DFT results

## ScRhCoIn (110) surface (No. 216), 4.4 Å thick layer
r²SCAN results
density of states within about 0.2 eV of the Fermi level: 0.845 states/eV per atom

## WMo2S6 (No. 8), 2D sheet, 4 ML
r2SCAN+D3(BJ) results
remark: doubtful
electron affinity: 4.55 eV

## Nb4VSi3 (No. 15), neutral Vac_Si center (next to 8 Nb and 2 Si), 32 atoms per supercell, pure elements as reference
HSE results
remark: doubtful: it includes the strain energy of another functional's geometry
formation energy: 3.34 eV

## Ti3ZnAl2 (101) surface (No. 123), 10.8 Å thick layer
r²SCAN results
surface energy: 2.12 J/m2